Computed values

r²SCAN+rVV10 gives trisilylamine adsorbed on bare Rh(111) (coverage 1.01 per nm², reacted: split into Si3NH3 (on Rh) and 6 × H (on Rh), 6 Si-H bonds opened) (remark: this method missed its lab check) a reactive adsorption energy from the gas (negative if exothermic) of -8.31 eV.
LAK + Boltzmann transport with a constant mean free path gives C49 HfSi2 (Cmcm) (r2SCAN-relaxed structure, c < a < b) (remark: the same calculation in r2SCAN missed its lab check; so anisotropic that a polycrystal's value can lie far from the mean) an apparent carrier density from the size of the mean Hall coefficient at 295 K of 0.391 ×10²² cm⁻³ and a Hall mobility at 295 K per nm of mean free path of 7.38 cm²/(V s).
r²SCAN+rVV10 gives the etch step (*Ge)(*Si)(*SiH)SiF + HF(g) + H2O(g) → (*Ge)(*SiH)SiF2 + *SiH + H2O(g) (HF breaking the Si-Si back bond, with H2O as the proton's relay; Ge in place of one of the site's Si neighbours) on Si(100)-(2×1), with one H on each dimer atom (1.18 nm² cell) (remark: not checked against measurements) a co-adsorption energy of both molecules before reaction (negative if bound) of -0.88 eV, a reaction energy (from the separated reactants to the separated products) of -0.90 eV, a reaction energy (from the separated reactants to the adsorbed products, before desorption) of -1.25 eV and a desorption energy of the gaseous product of 0.35 eV.
DD-PBE0 predicts that one added water molecule (whole or as two hydroxyls) in amorphous In-Ga oxide (In:Ga = 1:1) (at a site beside a void where it rests at charge 0 as two hydroxyls, with O bonded to In at 2.16 Å, In at 2.31 Å, In at 2.50 Å, and O bonded to Ga at 1.95 Å, In at 2.35 Å, In at 2.38 Å, Fermi level at the conduction band minimum, against water vapour) (remark: a learned potential made the glass; not checked against measurements, and a related check on crystals missed; without dispersion; one site in one model) has a formation energy (charge 0) of -0.73 eV.
DFT-PBEsol gives a 6-atom W cluster on the bare (001) surface of tetragonal, β-Mo2N-type W2N (energetically preferred flat adsorption geometry) (remark: the surface is metastable, as it has a lower form) a shortest W-W distance within the cluster of 2.54 Å, a shortest distance to a surface N atom of 1.99 Å, a net Bader charge on the cluster of 0.20 e, a net Hirshfeld spin moment on the cluster of 0.0 μB and an adhesion energy against the free cluster frozen in this shape (positive if bound) of 28.04 eV.
optB88-vdW//rev-vdW-DF2 gives the reaction SiH2Br* → SiHBr* + H* on Si/Ti-terminated C54-TiSi2(131) (axes a < b < c) (remark: the same calculation in rev-vdW-DF2 missed its lab check; the barrier may be too low, as DFT didn't follow the whole path) an activation barrier from the adsorbed reactant of 0.49 eV.
TASK on r²SCAN+rVV10 geometries gives an MFM capacitor at V = 0 (film: Pca21 Hf0.5Zr0.5O2 (001), both electrodes: ZrB2 (0001) with Zr termination) (thickness = 8 cation planes, ordered alloy configuration, misfit strain applied to the AlB2-type ZrB2 electrodes, abrupt interfaces and a single domain assumed, polarization w.r.t. nonpolar cubic fluorite) (remark: not checked against measurements; the film became distorted at an interface) an out-of-plane electric field in the film (negative if it opposes the polarization) of -2.9 MV/cm.
CCSD(T)//ωB97X-D3(BJ) gives vapor-phase Ru(CO)2 splitting into neutral Ru(CO) and CO fragments (remark: not checked against measurements) a bond dissociation energy at 0 K of 1.90 eV.
r²SCAN-D4/SMD//B3LYP-D4 with no outer waters predicts that the aqueous equilibrium [In(H2O)6]³⁺ + C3H2O4²⁻ ⇌ [In(C3H2O4)(H2O)4]⁺ + 2 H2O (ligand, in any protonation state: malonate) (remark: the same calculation in ωB97M-V/SMD missed its lab check; the method's mean absolute error on like measurements is 8.8 log units) has a log10 of the binding constant at 25 °C of 21.1.
HSE06 on r²SCAN geometries gives an In atom (bonded to 6 O; 3.81 Å from the defect) at interstitial H (charge -1; as a hydroxyl; nearest metals In at 2.6 Å, Ga at 2.7 Å, In at 2.7 Å, In at 2.7 Å and In at 2.8 Å) in amorphous In-Ga-Zn-O (In:Ga:Zn = 10:1:1) (remark: such values missed their lab check, which had only other elements; a learned potential made the glass; it may ionize in a larger cell; metals trap two of the electrons, and in HSE06 such forms are almost never as stable as charge +1) a quadrupole coupling C_Q of ¹¹⁵In of 210 MHz.
DFT-PBEsol predicts that Ti:Hf0.5Zr0.5O2 in the antipolar Pbca phase, 25 cation% Ti (0 GPa, Hf12Zr12Ti8O64 quasirandom supercell, single configuration) (remark: not checked against measurements) has a shortest edge of the pseudocubic cell of 4.925 Å, a middle edge of the pseudocubic cell of 4.994 Å and a longest edge of the pseudocubic cell of 5.166 Å.
DD-PBE0 on r²SCAN geometries gives amorphous TiSi2O6 with one added K atom (q = +1 e, averaged over the simulation cells) (remark: not checked against measurements; a learned potential made the glass) a barrier to migrate 10 Å from its lowest site of 1.39 eV.